Computed values

HSE06 gives monoclinic Au₂P₇ [C2/m] a computed least direct gap of 1.02 eV, a computed band gap with spin-orbit coupling of 0.98 eV and a computed least direct gap with spin-orbit coupling of 0.98 eV.